Crystal & Case & Theory & Remark & Areal density of N(film)–Au(electrode) contacts [per nm²] & Length of the shortest contact between nitrogen in the film and gold in the electrode [Å] & Mean contact distance between the film's nitrogen and the electrode's gold atoms [Å] & Areal density of Ga(film)–Au(electrode) contacts [per nm²] & Length of the shortest contact between gallium in the film and gold in the electrode [Å] & Mean contact distance between the film's gallium and the electrode's gold atoms [Å] \\
\hline
Au(111)/wz-GaN(0001)/Au(111) heterostructure under short-circuit conditions & 8 cation planes thick, fcc Au strained to fit the film, abrupt single-domain model, at the interface that the polarization points away from & r2SCAN+rVV10 & not checked against measurements & 11.4 & 2.17 & 2.27 & 11.4 & 2.96 & 2.98 \\